| Crystal | Space group | Case | Method | Result |
|---|---|---|---|---|
| double perovskite HoO$_{6}$RuSr$_{2}$ | - | Ru-99 Mossbauer data | r2SCAN meta-GGA | Ru Mössbauer isomer shift with respect to ruthenium metal 0.08 mm/s; Mössbauer quadrupole coupling of ruthenium 0.04 mm/s; electric field gradient (EFG) V$_{zz}$ at ruthenium nuclei 0.48 ×10²¹ V/m²; η$_{Q}$(Ru) 0.93 |
| H$_{8}$N$_{3}$Na | C222$_{1}$ | - | r2SCAN+rVV10 | effective mass of electrons 0.47 m0 |
| NaBa3Eu3Si6O20 | Ama2 | - | r2SCAN meta-GGA | average Na Bader charge 0.90 e; average Ba Bader charge 1.66 e; average Eu Bader charge 2.17 e; average Si Bader charge 3.31 e; average O Bader charge -1.61 e |
| Nb$_{4}$Zn | C2/m | - | r2SCAN meta-GGA | ρλ along the worst axis 12.6 ×10⁻¹⁶ Ω m² |
| C$_{20}$H$_{32}$Cl$_{2}$MnN$_{4}$O$_{12}$ | P$\bar{1}$ | - | r2SCAN+rVV10 | absolute difference between majority- and minority-spin VBM energies 1.21 eV; opposite-spin CBM relative to the overall CBM 0.00 eV |
| F$_{7}$K$_{3}$Te | Cm | - | r2SCAN meta-GGA | E$_{f}$ -2.68 eV atom⁻¹ |
| AgBiPt$_{4}$ | F$\bar{4}$3m | - | r2SCAN meta-GGA | average Pt Bader charge -0.35 e; average Ag Bader charge 0.31 e; average Bi Bader charge 1.07 e |
| FeLiNbSi | F$\bar{4}$3m | - | HSE06 hybrid DFT | calculated minimum direct band gap 1.90 eV; calculated E$_{g}$ (with SOC) 1.06 eV |